First-principles data

With optB86b-vdW, we obtain for trigonal LaBi₂Te₄I (P3m1) a formation enthalpy of -0.67 eV/atom.